[PBEsol+D3] BiSbSe2Te [R3m], ultrathin sheet, 2 layers: electron affinity = 4.6 eV
[PBEsol] HfSSe [P-3m1], ultrathin sheet, 3 layers (remark: doubtful): electron affinity = 5.4 eV